{"formula": "Tl2BaRuF8", "sg": "P2/m", "xc": "r²SCAN", "nearest neighbours (Ru–F) [Å]": 1.87, "nearest neighbours (Tl–F) [Å]": 2.62, "nearest neighbours (Ba–F) [Å]": 2.63}
{"formula": "Sr3AuGa3Ge2", "sg": "P-62m", "xc": "r²SCAN", "elastic constant (C11) [GPa]": 80.7, "elastic constant (C12) [GPa]": 38.7, "elastic constant (C13) [GPa]": 32.4, "elastic constant (C33) [GPa]": 117, "elastic constant (C44) [GPa]": 46.8}
{"formula": "CaNi2Zn4", "sg": "I4/mmm", "xc": "r²SCAN", "reflectance (450 nm) [%]": 47, "reflectance (550 nm) [%]": 44, "reflectance (633 nm) [%]": 51, "reflectance (650 nm) [%]": 51}
{"formula": "Ba3ZrRu2O9", "sg": "P63/mmc", "xc": "HSE06", "calculated least direct gap [eV]": 1.43}
{"formula": "CuZnTe2", "sg": "R3m", "xc": "r2SCAN+rVV10", "volume [Å³/atom]": 26.2}
{"formula": "Rb2LaNb2O7", "sg": "Cmcm", "xc": "r²SCAN", "mean Bader basin volume (Rb) [Å³]": 24.5, "mean Bader basin volume (La) [Å³]": 17.7, "mean Bader basin volume (Nb) [Å³]": 9.6, "mean Bader basin volume (O) [Å³]": 13.7}
{"formula": "LaWON2", "sg": "P21/c", "xc": "r²SCAN", "mean Bader basin volume (La) [Å³]": 17.8, "mean Bader basin volume (W) [Å³]": 9.9, "mean Bader basin volume (O) [Å³]": 11.5, "mean Bader basin volume (N) [Å³]": 12.2}
{"formula": "K8Co3O8", "sg": "C2/m", "xc": "r2SCAN+U", "electron density of states mass [m_e]": 11, "effective density of conduction states at 300 K [per cm³]": 9.1e+20, "distance to the next conduction band of its spin [eV]": 0.24, "distance to the conduction bottom of the other spin [eV]": 0.55, "hole mass [m_e]": 27, "hole density of states mass [m_e]": 16}
{"formula": "Sc4Ni3Pd", "sg": "R-3m", "xc": "r²SCAN", "volume [Å³/atom]": 16.2}
{"formula": "Na8TiP4", "sg": "Fd-3m", "xc": "r²SCAN", "shear modulus [GPa]": 17.2, "Young's modulus [GPa]": 43.4, "Poisson ratio": 0.26, "density [g/cm³]": 1.97, "hydrostatic bulk modulus [GPa]": 30.3, "universal anisotropy index": 0.24}
{"formula": "VMn2Co5", "sg": "I4/mmm", "xc": "r²SCAN", "volume [Å³/atom]": 11.8}
{"formula": "BaO2", "sg": "C2/c", "xc": "r²SCAN", "quadrupole coupling size (O) [MHz]": 17.8, "highest NQR line (O) [MHz]": 5.33}